DFT results

Formula; Case; Method; Remark; Result
an antiparallel bilayer of CdI2-type ZnCl2 on HfS2 sliding from AbC AcB to AbC BaC stacking; sites lettered from the bottom, anions in capitals, strained to a common lattice; r2SCAN+rVV10; "not checked against measurements; the shear stress is rough"; peak sliding shear stress from the AbC AcB stacking configuration 302 MPa
parallel bilayer of CdI2-type ZnBr2 on PtSe2 sliding from AbC AbC to AbC BcA stacking; stacking order: bottom → top, anions: uppercase, in-plane lattices: strained to match; r2SCAN+rVV10; "not checked against measurements; the shear stress is rough"; peak interlayer shear stress (out of AbC BcA stacking) 296 MPa
antiparallel bilayer of GaSe-type GaTe sliding from AbbA BaaB to AbbA CbbC stacking; stacking listed bottom to top, anions in uppercase; r2SCAN+rVV10; "not checked against measurements; the shear stress is rough"; peak interlayer shear stress (out of AbbA BaaB stacking) 256 MPa
bilayer of ZrSSe (S-Zr-Se from the bottom) on GaSe sliding from AbbA BaC to AbbA CbA stacking; stacking order: bottom → top, anions: uppercase, in-plane lattices: strained to match; r2SCAN+rVV10; "not checked against measurements; the shear stress is rough"; peak interlayer shear stress (out of AbbA CbA stacking) 343 MPa